NiAg9Al2 [P-3m1], 2.5 GPa by DFT (PBEsol) -> atomic volume 15.6 Å^3/atom